First-principles data

1. In<sub>2</sub>Ga<sub>3</sub>As<sub>5</sub> [Cm], neutral In vacancy (V<sub>In</sub>), 30 atoms per supercell, pure elements as reference: optB88-vdW (remark: doubtful: it includes the strain energy of another functional's geometry) formation energy 2.36 eV
2. O3-lithium titanium disulfide, neutral Li-on-Ti antisite (Li<sub>Ti</sub>), 52 atoms per supercell, pure elements as reference: PBEsol formation energy 1.02 eV